Cu1 Ti1 W1 (P4/nmm) was studied in SCAN, where its average DOS within approximately ±0.2 eV of the Fermi level equals 0.478 states/eV per atom.
Within r2SCAN, nickel germanide (NiGe) (P6_3/mmc) (in the NiSn lattice) is found to have an average DOS within approximately ±0.2 eV of the Fermi level of 0.577 states/eV per atom, a ⟨v_F⟩ of 6.365 10⁵ m/s and a maximum spin magnetic moment on a single atom of 0.000 μ_B.
Cu5 Mg1 (Cmmm) was studied in PBEsol, where its average DOS within approximately ±0.2 eV of the Fermi level equals 0.311 states/eV per atom, its VRH shear modulus G equals 49.02 GPa, its Young's modulus E in the Hill approximation equals 130.4 GPa, its isotropic Poisson ratio (VRH) equals 0.330, its longitudinal wave velocity of the polycrystalline aggregate equals 5.008 km s⁻¹ and its v_t (polycrystal) equals 2.521 km s⁻¹.
A15 triniobium tin (Pm-3n) (-2% [111] uniaxial strain) was studied in PBEsol, where its average DOS within approximately ±0.2 eV of the Fermi level equals 1.349 states/eV per atom and its tension-positive uniaxial stress equals -1.245 GPa.
B2 Co3 Sc1 (P6/mmm) was studied in PBEsol, where its average DOS within approximately ±0.2 eV of the Fermi level equals 0.544 states/eV per atom, its ħω_p (directional average) equals 4.498 eV, its basal-plane Drude plasma energy ħω_p equals 2.145 eV, its ω_p ∥ c equals 7.176 eV, its ⟨ρλ⟩ (orientational average) equals 10.87 10⁻¹⁶ Ω m² and its in-plane ρ_0 × λ (⊥ c) equals 35.84 10⁻¹⁶ Ω m².
Re2SSeTe2 (P3m1) was studied in rVV10, where its average DOS within approximately ±0.2 eV of the Fermi level equals 0.932 states/eV per atom, its VRH shear modulus G equals 11.17 GPa, its Young's modulus E in the Hill approximation equals 30.67 GPa, its C11 equals 60.11 GPa, its C12 equals 47.51 GPa and its C13 equals 25.02 GPa.
La2PtPdP2 (P-6m2) (+2% biaxial strain in the (0001) plane) was studied in r2SCAN, where its average DOS within approximately ±0.2 eV of the Fermi level equals 0.214 states/eV per atom, its strain-induced change in total energy equals 12.62 meV/atom and its mean in-plane stress (negative in compression) equals 4.506 GPa.
Ag1 Sn2 Te3 (Immm) (+2% [010] uniaxial strain) was studied in r2SCAN+rVV10, where its average DOS within approximately ±0.2 eV of the Fermi level equals 0.375 states/eV per atom.
Mo2 W7 (P-3m1) (in the Ti2W7 lattice) was studied in r2SCAN, where its average DOS within approximately ±0.2 eV of the Fermi level equals 0.436 states/eV per atom.
Within HSE06, Co1 Hf1 Zn1 (Cmcm) (under uniaxial strain of +1.5% in the [100] direction, other dimensions fixed) is found to have an average DOS within approximately ±0.2 eV of the Fermi level of 0.359 states/eV per atom, a strain-induced change in total energy of 2.557 meV/atom and a tension-positive uniaxial stress of 3.447 GPa.
Within HSEsol+SOC, Ag1 Al7 (P2/m) is found to have an average DOS within approximately ±0.2 eV of the Fermi level of 0.299 states/eV per atom.
Within LDA, Ga1 Hf1 Ni1 Pd1 (F-43m) is found to have an average DOS within approximately ±0.2 eV of the Fermi level of 0.643 states/eV per atom and a ⟨v_F⟩ of 4.043 10⁵ m/s.